Simulation summary

Compound, Symmetry, Method, Remark, Formation energy per atom [eV per atom]
TaNSe, C2/m, PBEsol, -, -0.70
WZrNb, Imma, LDA, doubtful: it includes the strain energy of another functional's geometry, 0.32